rev-vdW-DF2 run on parallel-stacked AlS bilayer (GaSe structure) along the AbbA BccB → AbbA CaaC sliding path, atomic planes listed from the bottom, A/B/C for anions and a/b/c for cations (remark: the same calculation in r2SCAN+rVV10 missed its lab check) finished: shear domain wall width (Frenkel-Kontorova model) = 4.40 nm